First-principles data

| crystal | symmetry | system | theory | calculated band gap E$_g$ [eV] |
|---|---|---|---|---|
| In$_2$AlN$_3$ | P-3m1 | (11-20) slab, 9.4 Å thick film | HSE06 hybrid DFT | 0.23 |